Simulation summary

| formula | symmetry | functional | result |
|---|---|---|---|
| Al3ZnCa3Ge2 | P-62m | MACE-MPA-0 (machine-learned potential) | elastic modulus C44 40.94 GPa; Hill-averaged Poisson ratio 0.244; polycrystalline longitudinal sound velocity 5.121 km/s; polycrystalline transverse sound velocity 2.980 km/s; elastic-constant Debye temperature TD 357.0 K |
| ZrHf2S3Se3 | P31m | MACE-MPA-0+D3(BJ) (machine-learned potential) | elastic modulus C44 9.17 GPa; Hill-averaged Poisson ratio 0.222 |
| HgAg2GeTe4 | I-42m | PET-OMAD-S+D3(BJ) (machine-learned potential) | elastic modulus C44 20.75 GPa; Hill-averaged Poisson ratio 0.378; polycrystalline longitudinal sound velocity 3.164 km/s; polycrystalline transverse sound velocity 1.400 km/s; elastic-constant Debye temperature TD 150.9 K |
| InSc2S | R3m | MACE-MPA-0 (machine-learned potential) | elastic modulus C44 45.36 GPa; Hill-averaged Poisson ratio 0.265; polycrystalline longitudinal sound velocity 5.001 km/s; polycrystalline transverse sound velocity 2.827 km/s; elastic-constant Debye temperature TD 338.6 K |
| In4CdAs4Se | R3m | DFT-PBEsol | elastic modulus C44 20.61 GPa; Hill-averaged Poisson ratio 0.310; polycrystalline longitudinal sound velocity 3.931 km/s; polycrystalline transverse sound velocity 2.064 km/s; elastic-constant Debye temperature TD 225.8 K |
| Al2Ga5Sb7 | I-4m2 | SevenNet-0 (machine-learned potential) | elastic modulus C44 18.91 GPa; Hill-averaged Poisson ratio 0.331; Vickers hardness (empirical model) 2.494 GPa |
| W2Nb2CN3 | P3m1 | PET-OMat-S (machine-learned potential) | elastic modulus C44 186.9 GPa; Hill-averaged Poisson ratio 0.245 |
| MgCaBa6 | I4/mmm | MACE-MPA-0 (machine-learned potential) | elastic modulus C44 9.88 GPa; Hill-averaged Poisson ratio 0.283; polycrystalline longitudinal sound velocity 2.327 km/s; polycrystalline transverse sound velocity 1.279 km/s; elastic-constant Debye temperature TD 112.1 K |
| chalcopyrite SnMgAs2 | - | DFT-r2SCAN | elastic modulus C44 35.36 GPa; Hill-averaged Poisson ratio 0.297; polycrystalline longitudinal sound velocity 4.457 km/s; polycrystalline transverse sound velocity 2.394 km/s; elastic-constant Debye temperature TD 263.3 K |
| BaSrBi | P4/nmm | PET-OMat-S (machine-learned potential) | elastic modulus C44 10.53 GPa; Hill-averaged Poisson ratio 0.255; polycrystalline longitudinal sound velocity 2.626 km/s; polycrystalline transverse sound velocity 1.505 km/s; elastic-constant Debye temperature TD 141.4 K |
| Ba5Ag | P4/mmm | MACE-MPA-0 (machine-learned potential) | elastic modulus C44 6.46 GPa; Hill-averaged Poisson ratio 0.266; polycrystalline longitudinal sound velocity 2.295 km/s; polycrystalline transverse sound velocity 1.296 km/s; elastic-constant Debye temperature TD 113.6 K |
| Ni2MgP2 | I4/mmm | MACE-MPA-0 (machine-learned potential) | elastic modulus C44 21.56 GPa; Hill-averaged Poisson ratio 0.391; polycrystalline longitudinal sound velocity 5.769 km/s; polycrystalline transverse sound velocity 2.443 km/s; elastic-constant Debye temperature TD 346.5 K |